Compound & Symmetry & System & Theory & Result & measured \\
\hline
C49 HfSi2 & Cmcm & - & r²SCAN & mass per unit volume 8.01 g/cm^3; energy relative to competing phases 10 meV per atom; electronic DOS g(E$_{F}$) 0.22 per eV per atom & density 8030 kg/m³ (C49) \\
ZnCa$_{2}$Si$_{3}$ & Fmmm & (110) surface & r²SCAN & specific surface energy 0.91 J/m^2 & - \\
inverse perovskite InLa$_{3}$O & - & spin-orbit: if heavy & linear response in r2SCAN & dimensionless e-ph coupling constant 0.32 & - \\
NbI2Cl2 & Immm & (011) surface & r2SCAN+rVV10 & specific surface energy 0.13 J/m^2 & - \\